| crystal | space group | theory | G_VRH [GPa] | VRH-averaged elastic modulus E [GPa] | ν_VRH | polycrystalline P-wave velocity [km s⁻¹] | transverse sound velocity vt of the polycrystalline aggregate [km s⁻¹] | θD^el [K] |
|---|---|---|---|---|---|---|---|---|
| ordered Sc0.5In0.5N | P4/mmm | PW91 | 113.6 | 282.1 | 0.241 | 7.225 | 4.221 | 605.0 |